{"compound": "monoclinic Ga6PAs5", "space_group": "No. 8", "system": "-2.25% biaxial strain in the (001) plane, other dimensions held", "method": "MACE-MPA-0+D3(BJ) (machine-learned potential)", "elastic strain energy [meV atom⁻¹]": 14.00, "avg. in-plane stress (+ = tension) [GPa]": -4.661}
{"compound": "monoclinic RuCo", "space_group": "No. 6", "system": "+1.5% biaxial strain in the (001) plane", "method": "SevenNet-l3i5 (machine-learned potential)", "elastic strain energy [meV atom⁻¹]": 6.596, "avg. in-plane stress (+ = tension) [GPa]": 5.423}
{"compound": "Ge5Si", "space_group": "Imm2", "system": "+1% biaxial strain in the (001) plane", "method": "GGA-PBEsol", "elastic strain energy [meV atom⁻¹]": 1.758, "avg. in-plane stress (+ = tension) [GPa]": 1.292}
{"compound": "orthorhombic ordered Mg0.5Zn0.5O", "space_group": "No. 51", "system": "+1% biaxial strain in the (100) plane", "method": "MACE-MPA-0+D3(BJ) (machine-learned potential)", "elastic strain energy [meV atom⁻¹]": 1.826, "avg. in-plane stress (+ = tension) [GPa]": 2.488}
{"compound": "tetragonal KLaCd2O4", "space_group": "No. 123", "system": "+1% uniaxial strain along [100]", "method": "SevenNet-0 (machine-learned potential)", "elastic strain energy [meV atom⁻¹]": 0.480, "tension-positive uniaxial stress [GPa]": 0.910}
{"compound": "tetragonal CaTiO3", "space_group": "I4/mcm", "system": "+2.4% biaxial strain in the (001) plane, other dimensions held", "method": "GGA-PBEsol", "elastic strain energy [meV atom⁻¹]": 14.42, "avg. in-plane stress (+ = tension) [GPa]": 8.567}
{"compound": "triclinic Si2GeN4", "space_group": "No. 1", "system": "+0.5% uniaxial strain along [010]", "method": "PET-OMat-S (machine-learned potential)", "elastic strain energy [meV atom⁻¹]": 0.240, "tension-positive uniaxial stress [GPa]": 1.370}
{"compound": "ζ-Mn2N", "system": "+1.2% uniaxial strain along [001]", "method": "PET-OMat-S (machine-learned potential)", "elastic strain energy [meV atom⁻¹]": 0.861, "tension-positive uniaxial stress [GPa]": 2.440}
{"compound": "CdCl2", "space_group": "R-3m", "system": "+4.5% biaxial strain in the (0001) plane", "method": "PET-OMat-S+D3(BJ) (machine-learned potential)", "elastic strain energy [meV atom⁻¹]": 18.59, "avg. in-plane stress (+ = tension) [GPa]": 2.535}
{"compound": "orthorhombic WTi3O8", "space_group": "No. 21", "system": "+3% biaxial strain in the (010) plane, other dimensions held", "method": "SevenNet-l3i5 (machine-learned potential)", "elastic strain energy [meV atom⁻¹]": 26.64, "avg. in-plane stress (+ = tension) [GPa]": 10.78}
{"compound": "trigonal InAl5Sb6", "space_group": "No. 157", "system": "-2.4% biaxial strain in the (10-10) plane", "method": "MACE-MPA-0+D3(BJ) (machine-learned potential)", "elastic strain energy [meV atom⁻¹]": 9.837, "avg. in-plane stress (+ = tension) [GPa]": -2.193}
{"compound": "cubic AlAs", "system": "-1% uniaxial strain along [111]", "method": "GGA-PBE", "elastic strain energy [meV atom⁻¹]": 0.929, "tension-positive uniaxial stress [GPa]": -1.231}
{"compound": "Ga5As4Sb", "space_group": "R3m", "system": "-3% biaxial strain in the (10-10) plane, other dimensions held", "method": "vdW-DF-C09", "elastic strain energy [meV atom⁻¹]": 22.07, "avg. in-plane stress (+ = tension) [GPa]": -5.219}
{"compound": "alpha-Co", "system": "+1.6% biaxial strain in the (0001) plane", "method": "MEAM (force field)", "elastic strain energy [meV atom⁻¹]": 6.263, "avg. in-plane stress (+ = tension) [GPa]": 5.482}
{"compound": "tetragonal ordered SrZr0.5Ti0.5O3", "space_group": "No. 87", "system": "+3.6% shear strain between [100] and [001]", "method": "GGA-PBEsol", "elastic strain energy [meV atom⁻¹]": 3.358, "tangential stress [GPa]": 2.796}
{"compound": "rhombohedral BiFeO3", "system": "+2% biaxial strain in the (0001) plane", "method": "MACE-MPA-0 (machine-learned potential)", "elastic strain energy [meV atom⁻¹]": 9.058, "avg. in-plane stress (+ = tension) [GPa]": 5.423}